LAK ΔSCF on r2SCAN geometries predicts that an In atom (with a share of the trapped electrons; neighbours O at 2.04, 2.14, 2.32 and 2.46 Å; nearest metal In at 2.84 Å; 3.39 Å from the defect) at interstitial H (charge -1; as a hydroxyl; nearest metals Ga at 2.3 Å, Ga at 2.3 Å, Zn at 2.4 Å, Zn at 2.5 Å and In at 3.2 Å) in amorphous InGaZnO4 (cooled at 270 K/ps) (remark: not checked against measurements; a learned potential made the glass; metals trap two of the electrons, and in HSE06 such forms are almost never as stable as charge +1; includes a lasting rearrangement of the glass; without the cell's charged background, about 0.2 eV higher per unit of positive charge) has a core-level In 3d binding-energy shift (relative to its element's mean in the defect-free film) of -0.42 eV.